First-principles data

Crystal  Space group  Functional  Electron effective mass [m₀]
monoclinic In3GaP3Sb  No. 8  HSE06  0.07
rhombohedral HfSi3C4  No. 160  PBEsol  0.72
monoclinic Sn2Ge3Si3  No. 8  r2SCAN+rVV10  0.24
CdIn2SiAs2P2  Fmm2  PBEsol  0.06